Computed values

PBEsol predicts that WHfMn$_{2}$O$_{8}$ [Cmmm, orthorhombic] has a shear modulus (Hill average) of 75.34 GPa, a Young's modulus (Hill average) of 193.9 GPa, a largest spin moment on one atom of 3.575 μB, a Poisson's ratio (Hill average) of 0.287, a longitudinal speed of sound in a polycrystal of 5.844 km/s and a transverse speed of sound in a polycrystal of 3.195 km/s.

PET-MAD-S 1.6 (machine-learned potential) predicts that PdPt$_{7}$ [Fm$\bar{3}$m, cubic] has a shear modulus (Hill average) of 31.87 GPa, a Young's modulus (Hill average) of 90.98 GPa, an elastic constant C11 of 237.8 GPa, an elastic constant C12 of 193.9 GPa, an elastic constant C44 of 40.91 GPa and a Poisson's ratio (Hill average) of 0.427.

PET-OMat-S (machine-learned potential) predicts that ordered YHf$_{1.5}$Zr$_{0.5}$Rh$_{3}$ [I4mm, tetragonal] has a shear modulus (Hill average) of 40.42 GPa, a Young's modulus (Hill average) of 110.2 GPa, an elastic constant C11 of 198.8 GPa, an elastic constant C12 of 94.69 GPa, an elastic constant C13 of 105.0 GPa and an elastic constant C33 of 208.2 GPa.

PET-OMat-S (machine-learned potential) predicts that GaNiRuLi [F$\bar{4}$3m, cubic] has a shear modulus (Hill average) of 60.63 GPa, a Young's modulus (Hill average) of 159.1 GPa, an elastic constant C11 of 189.4 GPa, an elastic constant C12 of 116.8 GPa, an elastic constant C44 of 85.49 GPa and a Poisson's ratio (Hill average) of 0.312.

SevenNet-l3i5 (machine-learned potential) predicts that KSbF$_{6}$ [R$\bar{3}$, rhombohedral] has a shear modulus (Hill average) of 5.48 GPa, a Young's modulus (Hill average) of 14.49 GPa, an elastic constant C11 of 23.84 GPa, an elastic constant C12 of 12.58 GPa, an elastic constant C13 of 6.88 GPa and an elastic constant C33 of 22.72 GPa.

PET-MAD-S 1.6 (machine-learned potential) predicts that MgPb4S5 [R-3m] has a shear modulus (Hill average) of 27.47 GPa, a Young's modulus (Hill average) of 71.40 GPa, an elastic constant C11 of 86.62 GPa, an elastic constant C12 of 40.04 GPa, an elastic constant C13 of 47.05 GPa and an elastic constant C33 of 94.45 GPa.

PET-MAD-S 1.6 (machine-learned potential) gives CaHgGe [Pnma] a shear modulus (Hill average) of 26.76 GPa, a Young's modulus (Hill average) of 68.68 GPa, an energy relative to the P63/mmc structure of -5.66 meV/atom, a Poisson's ratio (Hill average) of 0.283, a longitudinal speed of sound in a polycrystal of 3.448 km/s and a transverse speed of sound in a polycrystal of 1.896 km/s.

SevenNet-0 (machine-learned potential) gives CdAg$_{2}$GeSe$_{2}$Te$_{2}$ [Fmm2, orthorhombic] a shear modulus (Hill average) of 7.81 GPa, a Young's modulus (Hill average) of 21.98 GPa, a Poisson's ratio (Hill average) of 0.408, a longitudinal speed of sound in a polycrystal of 2.997 km/s, a transverse speed of sound in a polycrystal of 1.182 km/s and an elastic Debye temperature of 128.0 K.

PET-OMat-S (machine-learned potential) predicts that D022 Al$_{3}$Zr has a shear modulus (Hill average) of 84.33 GPa, a Young's modulus (Hill average) of 197.5 GPa, an elastic constant C11 of 196.4 GPa, an elastic constant C12 of 81.43 GPa, an elastic constant C13 of 38.03 GPa and an elastic constant C33 of 196.2 GPa. When Al3Zr (tetragonal, I4/mmm) is measured, the Young's modulus is 196 GPa.

PET-OMat-S (machine-learned potential) gives TaFeNi$_{2}$O$_{6}$ [R3, rhombohedral] a shear modulus (Hill average) of 80.08 GPa, a Young's modulus (Hill average) of 209.2 GPa, an elastic constant C11 of 298.6 GPa, an elastic constant C12 of 132.4 GPa, an elastic constant C13 of 123.5 GPa and an elastic constant C33 of 266.9 GPa.

MACE-MPA-0 (machine-learned potential) gives Sc$_{3}$Se$_{2}$S [Immm, orthorhombic] a shear modulus (Hill average) of 43.67 GPa, a Young's modulus (Hill average) of 110.2 GPa, a Poisson's ratio (Hill average) of 0.262, a longitudinal speed of sound in a polycrystal of 5.436 km/s, a transverse speed of sound in a polycrystal of 3.087 km/s and an elastic Debye temperature of 378.8 K.

EAM (force field) predicts that Al$_{3}$CoTa$_{2}$ [R$\bar{3}$m, rhombohedral] (remark: doubtful: it relaxed to a cell whose proportions differ from the given one's by over 8%) has a shear modulus (Hill average) of 36.53 GPa, a Young's modulus (Hill average) of 99.96 GPa, an elastic constant C11 of 169.3 GPa, an elastic constant C12 of 99.46 GPa, an elastic constant C13 of 100.8 GPa and an elastic constant C33 of 201.1 GPa.

MACE-MPA-0+D3(BJ) (machine-learned potential) predicts that SbCr$_{2}$AlO$_{6}$ [R3, rhombohedral] has a shear modulus (Hill average) of 66.27 GPa, a Young's modulus (Hill average) of 177.3 GPa, an elastic constant C11 of 291.9 GPa, an elastic constant C12 of 161.0 GPa, an elastic constant C13 of 128.1 GPa and an elastic constant C33 of 237.1 GPa.

MACE-MPA-0 (machine-learned potential) gives V2Ni3Pd3 [Fmmm] a shear modulus (Hill average) of 99.66 GPa, a Young's modulus (Hill average) of 255.0 GPa, a Poisson's ratio (Hill average) of 0.279, a longitudinal speed of sound in a polycrystal of 5.901 km/s, a transverse speed of sound in a polycrystal of 3.265 km/s and an elastic Debye temperature of 457.6 K.

PET-MAD-S 1.6 (machine-learned potential) predicts that CuAg$_{2}$GeSe$_{2}$Te$_{2}$ [P1, triclinic] has a shear modulus (Hill average) of 7.88 GPa, a Young's modulus (Hill average) of 21.47 GPa, a Poisson's ratio (Hill average) of 0.363, a longitudinal speed of sound in a polycrystal of 2.502 km/s, a transverse speed of sound in a polycrystal of 1.161 km/s and an elastic Debye temperature of 129.5 K.

PET-MAD-S 1.6 (machine-learned potential) predicts that Ba4SiBr4 [C2/m] has a shear modulus (Hill average) of 7.23 GPa, a Young's modulus (Hill average) of 18.70 GPa, a Poisson's ratio (Hill average) of 0.294, a longitudinal speed of sound in a polycrystal of 2.561 km/s, a transverse speed of sound in a polycrystal of 1.384 km/s and an elastic Debye temperature of 130.4 K.

PET-MAD-S 1.6 (machine-learned potential) predicts that AlNaSe$_{2}$ [I$\bar{4}$2d, tetragonal] has a shear modulus (Hill average) of 7.71 GPa, a Young's modulus (Hill average) of 21.34 GPa, an elastic constant C11 of 66.06 GPa, an elastic constant C12 of 22.67 GPa, an elastic constant C13 of 26.81 GPa and an elastic constant C33 of 26.97 GPa.

PET-OMat-S (machine-learned potential) predicts that GaSb has a shear modulus (Hill average) of 30.32 GPa, a Young's modulus (Hill average) of 74.48 GPa, an elastic constant C11 of 74.48 GPa, an elastic constant C12 of 31.30 GPa, an elastic constant C44 of 38.05 GPa and a Poisson's ratio (Hill average) of 0.228. Measurements on it find a shear modulus of 34 GPa (polycrystal, 298 K), a Young's modulus of 85 GPa (polycrystal, 298 K), a C11 of 88.87 GPa (single crystal, 293 K, ultrasonic), a C12 of 40.27 GPa, a C44 of 43.3 GPa (zincblende, single crystal) and a Poisson's ratio of 0.3 (sphalerite).

SevenNet-0 (machine-learned potential) gives BiSO [I4/mmm, tetragonal] a shear modulus (Hill average) of 20.02 GPa, a Young's modulus (Hill average) of 55.66 GPa, an elastic constant C11 of 131.5 GPa, an elastic constant C12 of 88.07 GPa, an elastic constant C13 of 60.72 GPa and an elastic constant C33 of 99.24 GPa.

vdW-DF-C09 gives La$_{2}$GeBr$_{2}$ [P$\bar{3}$m1, trigonal] (in the unit cell of La$_{2}$SiBr$_{2}$) a shear modulus (Hill average) of 17.43 GPa, a Young's modulus (Hill average) of 44.56 GPa, an elastic constant C11 of 73.00 GPa, an elastic constant C12 of 27.86 GPa and an elastic constant C13 of 22.75 GPa.

PBEsol gives Ta$_{2}$CaO$_{6}$ [P4/mmm, tetragonal] a shear modulus (Hill average) of 96.02 GPa, a Young's modulus (Hill average) of 250.3 GPa, an elastic constant C11 of 449.7 GPa, an elastic constant C12 of 58.07 GPa and an elastic constant C13 of 106.9 GPa.

PET-OMat-S (machine-learned potential) predicts that CrTa$_{2}$HfC$_{3}$ [R3m, rhombohedral] has a shear modulus (Hill average) of 126.6 GPa, a Young's modulus (Hill average) of 320.9 GPa, an elastic constant C11 of 456.7 GPa, an elastic constant C12 of 140.4 GPa, an elastic constant C13 of 140.8 GPa and an elastic constant C33 of 333.1 GPa.

MACE-MPA-0 (machine-learned potential) gives InTi$_{2}$N [R$\bar{3}$m, rhombohedral] a shear modulus (Hill average) of 73.46 GPa, a Young's modulus (Hill average) of 187.2 GPa, an elastic constant C11 of 251.8 GPa, an elastic constant C12 of 85.21 GPa, an elastic constant C13 of 69.31 GPa and an elastic constant C33 of 293.2 GPa.

SevenNet-0 (machine-learned potential) predicts that Ca$_{3}$SiO$_{5}$ [I4/mcm, tetragonal] has a shear modulus (Hill average) of 54.32 GPa, a Young's modulus (Hill average) of 136.8 GPa, an elastic constant C11 of 152.9 GPa, an elastic constant C12 of 49.20 GPa, an elastic constant C13 of 71.32 GPa and an elastic constant C33 of 168.8 GPa. When Ca3SiO5 (phase not stated) is measured, the Young's modulus is 135 GPa.

PET-OMat-S (machine-learned potential) gives Hf$_{3}$RuCoSi$_{4}$ [Cm, monoclinic] a shear modulus (Hill average) of 80.38 GPa, a Young's modulus (Hill average) of 207.7 GPa, a Poisson's ratio (Hill average) of 0.292, a longitudinal speed of sound in a polycrystal of 5.357 km/s, a transverse speed of sound in a polycrystal of 2.904 km/s and an elastic Debye temperature of 385.8 K.

PET-OMAD-S (machine-learned potential) predicts that MoHf$_{2}$As$_{6}$ [C222, orthorhombic] has a shear modulus (Hill average) of 54.13 GPa, a Young's modulus (Hill average) of 142.5 GPa, a Poisson's ratio (Hill average) of 0.316, a longitudinal speed of sound in a polycrystal of 4.524 km/s, a transverse speed of sound in a polycrystal of 2.345 km/s and an elastic Debye temperature of 304.4 K.

MACE-MPA-0 (machine-learned potential) gives Au$_{2}$Ta$_{2}$C [R$\bar{3}$m, rhombohedral] a shear modulus (Hill average) of 48.35 GPa, a Young's modulus (Hill average) of 130.9 GPa, an elastic constant C11 of 237.9 GPa, an elastic constant C12 of 108.2 GPa, an elastic constant C13 of 105.5 GPa and an elastic constant C33 of 229.6 GPa.

PET-OMat-S (machine-learned potential) predicts that IrMoSi [Pnma, orthorhombic] has a shear modulus (Hill average) of 113.8 GPa, a Young's modulus (Hill average) of 297.8 GPa, a Poisson's ratio (Hill average) of 0.308, a longitudinal speed of sound in a polycrystal of 5.800 km/s, a transverse speed of sound in a polycrystal of 3.053 km/s and an elastic Debye temperature of 418.4 K.

PET-OMat-S (machine-learned potential) gives CuCo$_{2}$Si$_{2}$ [R3m, rhombohedral] a shear modulus (Hill average) of 46.20 GPa, a Young's modulus (Hill average) of 127.3 GPa, an elastic constant C11 of 336.1 GPa, an elastic constant C12 of 184.4 GPa, an elastic constant C13 of 92.50 GPa and an elastic constant C33 of 224.8 GPa.

PET-OMat-S (machine-learned potential) gives ZnSn2Se3 [Immm] a shear modulus (Hill average) of 11.27 GPa, a Young's modulus (Hill average) of 31.48 GPa, a Poisson's ratio (Hill average) of 0.397, a longitudinal speed of sound in a polycrystal of 3.325 km/s, a transverse speed of sound in a polycrystal of 1.375 km/s and an elastic Debye temperature of 158.3 K.

PET-OMat-S (machine-learned potential) predicts that FeRuSrP$_{2}$ [I$\bar{4}$m2, tetragonal] has a shear modulus (Hill average) of 45.43 GPa, a Young's modulus (Hill average) of 114.7 GPa, an elastic constant C11 of 189.8 GPa, an elastic constant C12 of 77.07 GPa, an elastic constant C13 of 47.85 GPa and an elastic constant C33 of 80.18 GPa.

PET-OMAD-S (machine-learned potential) predicts that TaVS5 [P-1] has a shear modulus (Hill average) of 40.74 GPa, a Young's modulus (Hill average) of 97.78 GPa, a Poisson's ratio (Hill average) of 0.200, a longitudinal speed of sound in a polycrystal of 4.635 km/s, a transverse speed of sound in a polycrystal of 2.838 km/s and an elastic Debye temperature of 353.4 K.